Simulation summary

rev-vdW-DF2 gives SiCl4 adsorbed on Ru/Si-terminated CsCl-type RuSi(110) precovered with 3.1 PF3 per nm² (simulation cell of 0.97 nm² in the surface plane) a d(Cl–Si) in the adsorbate of 2.04 angstrom.